## ZnO, Li_i-Ag_Zn pair, charge 0, Cs symmetry, local vibrational mode: the 3rd highest of 6, in a phonon gap
HSE06 at r2SCAN's lattice results
remark: its lab check passed, but had no case like this
harmonic wavenumber: 369 cm-1

## IrSi (Pnma), MnP-type structure, axes b < a < c, in shear on (100) along [010], other stresses relaxed
RPBE results
true shear stress (at 1.4% shear strain): 1.27 GPa
true shear stress (at 3.5% shear strain): 3.09 GPa
true shear stress (at 7% shear strain): 5.55 GPa
true shear stress (at 10.5% shear strain): 7.01 GPa
true shear stress (at 14% shear strain): 7.71 GPa
true shear stress (at 17.5% shear strain): 8.07 GPa

## substitutional Nb at a site 4.3 Å below the Rh(111) surface
r2SCAN+rVV10 on rescaled rev-vdW-DF2 geometries results
remark: the same calculation in rev-vdW-DF2 missed its lab check on pure metals; the slab may have a lower magnetic state
substitution energy (Nb taken from solid Nb, Rh returned to solid Rh): -1.98 eV

## MgAl2O4 spinel (Fd-3m), Rh on Mg's site
HSE06 results
emission width at 300 K (electron capture at charge +1): 0.84 eV

## BiSbTe3 (P2/m), Cr_i center, an ordered alloy
r2SCAN+rVV10 with HSE06 band edges results
remark: an unsure finite-size correction; a lower state may be missing; spin-orbit coupling matters here, and is left out; less sure for a partly filled d or f shell; a charge may not be stable; this method missed its lab check
transition level above valence band (+2/+1): 0.24 eV
transition level below conduction band (+2/+1): 0.37 eV

## sodium interstitial in amorphous TiN, relaxed from the largest voids, mean over sites
r2SCAN results
remark: this method missed its lab check; a learned potential made the glass; the glass settled further at some sites; an estimate, as the glass settled further at some sites; single hops understate the barrier to diffusion
solution energy at the easiest hop's saddle (against bulk Na): 2.95 eV

## dissociation of adsorbed SiH2Cl2 into SiH2Cl* and Cl* on Si-terminated NiSi2(111) bearing 1.7 PF3 per nm², 1.15 nm² cell
r2SCAN+rVV10//rev-vdW-DF2 results
remark: the same calculation in rev-vdW-DF2 missed its lab check on clean surfaces' barriers; an adsorbed state may be short-lived; only an estimate, as no saddle converged
activation barrier from the adsorbed reactant: 0.59 eV
reverse activation barrier from the separately adsorbed products: 1.76 eV

## surface reaction SiBr2N(CH3)2(a) → SiBrN(CH3)2(a) + Br(a) on the Si termination of HfSi(210) (unit cell axes b < c < a)
harmonic transition-state theory on optB88-vdW//rev-vdW-DF2 results
remark: the same calculation in rev-vdW-DF2 missed its lab check on barriers; no saddle was found on the path
log10 of the backward rate constant in s⁻¹ (300 °C, per site at unit coverages): 5.7